Computed values

At the r2SCAN+rVV10 level, monoclinic Pt2STe3Y6 in C2/m, No. 12 shows a total DOS at the Fermi energy calculated with SOC of 0.42 per eV per atom.
At the r²SCAN level, orthorhombic AlHf3In2PdPt2 in Amm2, No. 38 shows a total DOS at the Fermi energy calculated with SOC of 0.23 per eV per atom.
According to r²SCAN, monoclinic C4Hf5O in C2/m, No. 12 has a total DOS at the Fermi energy calculated with SOC of 0.22 per eV per atom and an E_coh with spin-orbit coupling of 7.80 eV per atom.
At the r²SCAN level, RhPd5Pt4 in C2/m shows a total DOS at the Fermi energy calculated with SOC of 1.37 per eV per atom.
At the r²SCAN level, Sc3RhPt2 in Cmmm shows a total DOS at the Fermi energy calculated with SOC of 0.59 per eV per atom and an E_coh with spin-orbit coupling of 5.80 eV per atom.
According to r²SCAN, Sr2Au4Al3Ge in P-4m2 has a total DOS at the Fermi energy calculated with SOC of 0.37 per eV per atom.
At the r2SCAN+rVV10 level, BaSbAs2 in C2/m shows a total DOS at the Fermi energy calculated with SOC of 0.06 per eV per atom.
According to r2SCAN+rVV10, monoclinic AsBiSb2Y4 in P2/m, No. 10 has a total DOS at the Fermi energy calculated with SOC of 0.11 per eV per atom.